Formula & Space group & Case & Theory & Remark & Result \\
\hline
amorphous In-Zn oxide (In:Zn = 5:1) & - & O atom (neighbours In at 2.16 Å (which has 6 O), In at 2.16 Å (6 O), In at 2.18 Å (6 O)), defect-free, quenched sample 5, 1 eV broadening, energy scale calibrated to ZnO's measured peak & LAK with a full core hole on r²SCAN geometries & not checked against measurements; a learned potential made the glass & peak absorption cross section at the oxygen K edge (1st peak out of 2) 0.92 Mb; X-ray absorption cross-section σ at the 2nd of 2 O K-edge peaks 0.71 Mb \\
InGaZnO4 & P2/m & N on O's site next to Zn on Ga's site, with its cations ordered, on the O site with 1 Ga + 3 In neighbours at a mean 2.15 Å, net spin 1 μB at charge +3 and 2 μB at charge +2, in a metastable form at charge +2 & HSE06 & it has rearranged away from the named sites; an unsure charge correction; such values missed their lab check & Franck–Condon shift d$_{FC}$ in charge state +3, from the geometry of charge state +2 1.05 eV; electron–phonon coupling strength (Huang–Rhys factor) in charge state +3, from the geometry of charge state +2 43; effective phonon energy ħΩ in charge state +3, along the +3/+2 configuration coordinate 20 meV; effective phonon energy ħΩ in charge state +2, along the +3/+2 configuration coordinate 18 meV; FWHM at 0 K of the luminescence from hole capture by a centre of charge +2 0.45 eV \\